We ran DFT (PBEsol) on the monoclinic P21/c phase of Hf0.5Zr0.5O2 with 6.25 cat.% La, a compensating O-vacancy site fraction of 1.56% and an uncompensated one of 3.12% (fully relaxed, single Hf15Zr15La2O61 SQS) (remark: not checked against measurements) and found that its min(a_pc, b_pc, c_pc) is 5.118 angstrom, its median of the three pseudocubic lattice parameters is 5.229 angstrom and its max(a_pc, b_pc, c_pc) is 5.278 angstrom.